Simulation summary

polar orthorhombic (Pca21) HfO2 with uncompensated vacancies on 3.12% of the O sites, (111) film at -2% biaxial strain, Hf32O62 cell, single domain, axis 1 the long one and 3 along the polarization as counted from fluorite
functional: r2SCAN
remark: not checked against measurements
elastic constant C11: 436 GPa
elastic constant C22: 418 GPa
elastic constant C33: 383 GPa
elastic constant C23: 138 GPa
elastic constant C13: 134 GPa
elastic constant C12: 178 GPa

layered hexagonal (held flat) AlN with Gd on 4.17% of the cation sites, stress-free, one quasi-random Al46Gd2N48 cell
functional: PBEsol
remark: not checked against measurements
lattice constant a: 3.332 Å
lattice constant c: 4.205 Å

bare Co(0001), ordered monolayer of the phosphonic acid C12H27O3P (R-PO(OH)2 → RPO3* + H2, R = dodecyl), 3.81 molecules per nm², 1 per cell
functional: optB88-vdW on rev-vdW-DF2 geometries
remark: not checked against measurements; uncertain by about 0.2 μB
change in the ferromagnetic slab's spin moment on coating: 0.2 μB per molecule

reaction SiClOC(CH3)(CHC(CH3)(O))* → acac* + SiCl* on Sc/Si-terminated ScSi(010) (axes c < a < b), acac: acetylacetonate
functional: optB88-vdW//rev-vdW-DF2
remark: not checked against measurements; the program warned about an electronic state; a bond is so stretched that an adsorbate may be little more than its pieces
reaction energy (each species adsorbed separately): -0.54 eV